DFT results

Formula  Space group  Case  Theory  Remark  Result
HfNbN₂  No. 156  neutral V_{Nb}, 36-atom cell  DFT-PBE  -  average outward displacement of the defect's nearest neighbors 0.111 Å; maximum host-atom displacement Δr_max 0.129 Å
W₃Ge₂Si₄(001) surface  No. 12  18.0 Å film  DFT-PBE  doubtful: it includes the strain energy of another functional's geometry  surface energy 2.60 J/m²
NbMo₃N₄  No. 187  -  LAK  -  N(E) within ~0.4 eV of E_F 0.356 states/eV per atom
Sn2AsPCl2  Pm  sheet, 3 layers  r2SCAN+D3(BJ)  doubtful  work function Φ 4.08 eV